{"formula": "Hf5RhRu4", "sg": "P4/mmm", "case": "+2% biaxial strain in the (001) plane, other dimensions held", "xc": "r²SCAN", "remark": "doubtful", "density of states within about 0.2 eV of the Fermi level [states/eV per atom]": 0.333, "energy relative to the unstrained cell [meV/atom]": 19.67}
{"formula": "orthorhombic Ni5Ag3", "sg": "Cmmm", "xc": "HSE12s", "remark": "doubtful: it relaxed to a cell whose proportions differ from the given one's by over 8%", "density of states within about 0.2 eV of the Fermi level [states/eV per atom]": 0.279, "spin polarisation near the Fermi level [%]": -7.74, "largest spin moment on one atom [μB]": 1.057}
{"formula": "orthorhombic CaYZn2Ga4", "sg": "Amm2", "case": "on the lattice of CaYAu2Ga4", "xc": "GGA-PBEsol", "density of states within about 0.2 eV of the Fermi level [states/eV per atom]": 0.335}
{"formula": "trigonal La2Pd6In", "sg": "P-3m1", "xc": "GGA-PBEsol", "remark": "doubtful", "density of states within about 0.2 eV of the Fermi level [states/eV per atom]": 0.326}